First-principles data

Compound  Symmetry  Functional  Total magnetic moment per atom [μB/atom]
cubic AlNi₂  Fm3̄m  PBEsol  0.00
cubic C  Ia3̄  r²SCANh  0.00
MgAu2GeTe4  I-42m  r2SCAN  0.00
2H-AgNiO₂  P6₃/mmc  r2SCAN  0.25
monoclinic As₄Hg₃O₈  P2₁/c  r²SCAN+rVV10  0.00
tetragonal AlGaLi₄Mg₂  P4̄m2  r2SCAN  0.00
monoclinic Au₄Pd₃  C2/m  r2SCAN  0.00
rhombohedral C₃Ga₂V₅  R3̄m  r2SCAN  0.00
tetragonal AgBa₄HgSbSn  P4/mmm  r²SCAN+rVV10  0.00
rutile NiO₂  -  r2SCAN  0.13
CuGeAsTe  P21/c  r2SCAN  0.00
orthorhombic AgCa₂O₃  Aem2  r2SCAN  0.00